We ran MACE-MPA-0 (machine-learned potential) on Bi$_{2}$AuCuS$_{4}$ [Pm] (+0.75% isotropic strain within the (001) plane) and found that its E$_{strain}$ is 0.585 meV per atom and its average in-plane stress (σ$_{xx}$ + σ$_{yy}$)/2 (tensile > 0) is 0.505 GPa.